{"formula": "Cr5Mg2C3", "sg": "R3m, rhombohedral", "xc": "r2SCAN meta-GGA", "crystallographic density Dx [g/cc]": 4.56, "energy relative to the most stable decomposition products [meV/atom]": 77, "cohesive energy (E_coh) [eV/atom]": 4.30, "density of states at the Fermi energy [per eV per atom]": 0.47}